Q: What does r2SCAN-D4//ωB97X-D3(BJ) give for the gas-phase silylation Rh(C2H4)2(acac) + SiH4 → Rh(C2H4)2(SiH3) + Hacac (Hacac: acetylacetone (enol), acac: acetylacetonate) (remark: not checked against measurements)?
A: The enthalpy of reaction at 298 K is 69.0 kJ mol⁻¹.

Task: estimate the PBE0-D3(BJ) result for the gas-phase reaction Si2Cl6 + HF → SiFCl3 + SiHCl3 (remark: not checked against measurements).
Answer: reaction enthalpy at 298 K -120.0 kJ mol⁻¹ and entropy of reaction at 298 K and 1 bar 26 J/(mol K)

Task: estimate the r2SCAN-D4//PBE0-D3(BJ) result for the gas-phase reaction Ru(C2H5)Cp(CO)2 → RuHCp(CO)2 + C2H4 (remark: not checked against measurements).
Answer: reaction enthalpy at 298 K 69.0 kJ mol⁻¹

Q: What does CCSD(T)//ωB97X-D3(BJ) give for the gas-phase oxidative addition RhH(CO)3 + SiH2Cl2 → RhH2(SiHCl2)(CO)3 (remark: the same calculation in ωB97M-V missed its lab check on transition metals' reaction enthalpies)?
A: The enthalpy of reaction at 298 K is -78.5 kJ mol⁻¹.

Q: What does CCSD(T)//ωB97X-D3(BJ) give for the homogeneous gas reaction GaF3 + SiF2 → Ga(SiF3)F2 (bond insertion)?
A: The enthalpy of reaction at 298 K is -232.0 kJ mol⁻¹.

Task: estimate the PW6B95-D3(BJ)//ωB97X-D3(BJ) result for the gas-phase ligand-exchange reaction Zn(CH3)2 + AlCl3 → Zn(CH3)Cl + Al(CH3)Cl2 (remark: not checked against measurements).
Answer: enthalpy of reaction at 298 K -21.1 kJ mol⁻¹

Q: What does PBE0-D3(BJ) give for the gas-phase reaction NbCl3 → NbCl2 + Cl (remark: not checked against measurements)?
A: The reaction enthalpy at 298 K is 418.0 kJ mol⁻¹ and the entropy of reaction at 298 K and 1 bar is 117 J/(mol K).

Task: estimate the CCSD(T)//PBE0-D3(BJ) result for the gas-phase reaction Ir(Me-amd)(chd) + NH3 → Ir(NH2)(chd) + HMe-amd (Me-amd: N,N'-dimethylacetamidinato, chd: 1,3-cyclohexadiene) (remark: not checked against measurements).
Answer: reaction enthalpy at 298 K 90.6 kJ mol⁻¹